rev-vdW-DF2 run on the reaction Al(N(CH3)2)* → Al* + N(CH3)2* on W(110) finished: Al-N distance in the transition state (breaking bond) = 2.88 Å, magnitude of the transition state's imaginary frequency (rigid slab) = 101 cm-1, net Bader charge on the adsorbate in the transition state = 0.26 e, zero-point correction to the forward barrier = -0.04 eV
LAK on r2SCAN geometries run on amorphous InGaZnO4, Zn atom (bonded to 4 O; 3.35 Å from the defect) at an O vacancy holding one H (charge +1; as H on metal; the missing O was bonded to 1 In and 2 Ga; nearest metals Ga at 1.9 Å, Ga at 2.1 Å, In at 2.3 Å, Zn at 2.8 Å and Zn at 3.1 Å) (remark: such values missed their lab check; a learned potential made the glass; includes a lasting rearrangement of the glass) finished: quadrupole coupling C_Q of ⁶⁷Zn = 21.9 MHz
harmonic transition-state theory on optB88-vdW//rev-vdW-DF2 run on step in which adsorbed CH2CHC(O)CHCHC and adsorbed O react to give adsorbed CH2CHC(O)CHCC and adsorbed OH on Rh(211) (remark: the same calculation in rev-vdW-DF2 missed its lab check on barriers) finished: log10 of the forward rate constant in s⁻¹ (200 °C, per site at unit coverages) = -0.3, log10 of the forward rate constant in s⁻¹ (300 °C, per site at unit coverages) = 2.1, log10 of the forward rate constant in s⁻¹ (400 °C, per site at unit coverages) = 3.7, log10 of the backward rate constant in s⁻¹ (300 °C, per site at unit coverages) = 2.1
scalar-relativistic Hartree-Fock run on Cr + Br system (two neutral atoms in free space), pair energy minus the sum of the isolated-atom energies, lowest state found (remark: not checked against measurements) finished: interaction energy (0.6 Å apart) = 790.9 eV, interaction energy (0.7 Å apart) = 482.7 eV, interaction energy (0.8 Å apart) = 301.3 eV, interaction energy (0.9 Å apart) = 189.6 eV, interaction energy (1 Å apart) = 121.0 eV, interaction energy (1.1 Å apart) = 78.55 eV
PBEsol on HSE06 geometries run on 4H-carborundum, W_i, 4H polytype, charge +3, spin 1/2, about Cs symmetry, nucleus: C with 4 Si at 1.77 to 1.90 Å, 4.09 Å from the atom with the most spin, mean of 2 alike finished: isotropic ¹³C hyperfine coupling a = 8.38 MHz, axial ¹³C hyperfine coupling b (A∥ = a + 2b) = 1.65 MHz, net spin on the atom (in its Voronoi cell) = 0.013 electrons
RPBE on r2SCAN geometries run on trigonal divanadium nitride (space group P-31m, trigonal), W_V, rich limits from the elemental reference phases or the onset of spontaneous vacancy formation, neglecting secondary compound phases (remark: not checked against measurements) finished: solution energy (V-rich, W from bulk W) = 1.26 eV, solution energy (N-rich, W from bulk W) = -0.01 eV
RPBE run on orthorhombic Pd2B (space group Pnnm, orthorhombic) (remark: not checked against measurements) finished: product ρλ of resistivity and mean free path (constant mean free path, along a) = 12.9 ×10⁻¹⁶ Ω m², product ρλ of resistivity and mean free path (constant mean free path, along b) = 7.74 ×10⁻¹⁶ Ω m², product ρλ of resistivity and mean free path (constant mean free path, along c) = 22.3 ×10⁻¹⁶ Ω m², product ρλ of resistivity and mean free path (constant mean free path, averaged over directions) = 11.9 ×10⁻¹⁶ Ω m²
CCSD(T)//ωB97X-D3(BJ) run on gaseous PtOBr, name: bromooxoplatinum (remark: not checked against measurements) finished: anion vertical detachment energy = 3.89 eV
scalar-relativistic r2SCAN run on P + In system (two neutral atoms in free space), spin treatment: unrestricted, state: lowest found finished: net number of unpaired spins (2.2 Å apart) = 2
DFT-HSE06 run on wurtzite CdSe (space group P63mc), Cr on Cd's site finished: distance from the Cr atom to its nearest neighbour, Se (charge +1) = 2.45 Å, displacement of the Cr atom from the lattice site (charge +1) = 0.09 Å, distance from the Cr atom to its nearest neighbour, Se (charge 0) = 2.54 Å, displacement of the Cr atom from the lattice site (charge 0) = 0.01 Å
ωB97M-V//ωB97X-D3(BJ) run on gaseous (CF3)2C=CH2, name: hexafluoroisobutene finished: change in the cation's energy on relaxing from the neutral's geometry = -0.45 eV
r2SCAN on r2SCAN+rVV10 geometries run on surface-hydroxylated m-HfO2(001) (7.6 OH_br/nm²), surface Hf atom (bonded to 6 O, and to O of the adsorbate; 1.1 Å below the adsorbate-free surface's top heavy atom) beside the adsorbed product of the step O-Hf(NEtMe)3* + H2O → O-Hf(NEtMe)2(OH)* + HNEtMe (earlier: Hf(NEtMe)4 binds at O-H and loses NEtMe as HNEtMe), surface coverage 0.95 nm⁻² (remark: the product may have lower forms) finished: Bader charge of Hf (ground state) = 2.65 e, Bader charge of Hf (with the core hole, counting its charge) = 2.80 e
rev-vdW-DF2 run on reaction Al(CH3CH(CH2)CH3)(Cp)* → Al(CH3CH(CH2)CH3)* + (Cp)* on Al-terminated Al3Ta(110) (remark: this method missed its lab check) finished: activation barrier from the adsorbed reactant = 0.57 eV
DFT-r2SCAN run on elemental silicon-I, Bi_Si-C_Si, charge +1, C3v symmetry, local vibrational mode: the only one, 2-fold degenerate finished: share of the mode's kinetic energy (on the defect's C) = 0.81, share of the mode's kinetic energy (on a Si 1.99 Å from the defect's C, the highest in share of 3 such) = 0.06, share of the mode's kinetic energy (on a Si 1.99 Å from the defect's C, the 2nd highest in share of 3 such) = 0.06, share of the mode's kinetic energy (on a Si 1.99 Å from the defect's C, the 3rd highest in share of 3 such) = 0.06
rev-vdW-DF2 with spin-orbit coupling run on stack of 3 MoSe2 monolayers arranged AbA, BcB, CaC from bottom to top, stacking written from the bottom layer up, anion sites capitalized (remark: not checked against measurements) finished: mean electrostatic potential at layer 2's atoms minus layer 1's (from the bottom) = -43.4 mV, mean electrostatic potential at layer 3's atoms minus layer 2's (from the bottom) = -62.8 mV
ωB97X-D3(BJ) run on gaseous Y(OMe)2⁺, singlet, cation of: dimethoxoyttrium finished: Y-O distance (center to ligand) = 1.941 Å, O-Y-O angle = 116 degrees